crystal; symmetry; case; functional; substitution energy [eV]
Au3PtZr2; No. 99; Hf incorporated on the Zr sublattice (next to 6 Au and 4 Pt), 1 of 8 replaced; PET-OMat-S (machine-learned potential); -0.1
BaLiP; No. 187; Sc incorporated on the Ba sublattice, 1 of 8 replaced; r2SCAN+rVV10; 1.8
beta-niobium hemicarbide; -; Si incorporated on the Nb sublattice, 1 of 18 replaced; r2SCAN; 2.8
kotulskite (PdTe); P63/mmc; Zr substituting for Pd, 1 in 16; PBEsol; -0.6